First-principles data

optB88-vdW predicts that Mo5 Ru3 [Cmmm, no. 65] (in the unit cell of Ta5Ru3) has a calculated electronic band gap of 0.00 eV.
HSE03+SOC predicts that Y2InGe [Amm2] (on the lattice of La2InGe) has a calculated electronic band gap of 0.00 eV.
r2SCAN+rVV10 gives Ag2 Ca4 Co1 Cu1 N2 [I4/mmm, no. 139] (in the unit cell of Sr4CoCuAg2N2) a calculated electronic band gap of 0.00 eV.
DFT (r2SCAN) gives sodium yttrium oxide [P63/mmc, no. 194] (uniaxial strain ε = -2% along [11-20]) a calculated electronic band gap of 4.75 eV.
HISS+SOC gives L12 TaRh3 [Pm-3m, no. 221] (uniaxial [001] strain of +2.4%, laterally clamped) a calculated electronic band gap of 0.00 eV.
hybrid DFT (HSE06) gives CsKAg2ZrS4 [P2] a calculated electronic band gap of 2.88 eV.
DFT-LDA predicts that Ag1 Cs3 Te1 [P63/m, no. 176] (uniaxial [0001] strain of -1.5%, laterally clamped) has a calculated electronic band gap of 0.00 eV.
LC-ωPBE gives ordered Sn0.125Ge0.125Si0.75 [Pm, no. 6] (shear strain of +1.5% between the [100] and [001] directions) a calculated electronic band gap of 4.67 eV.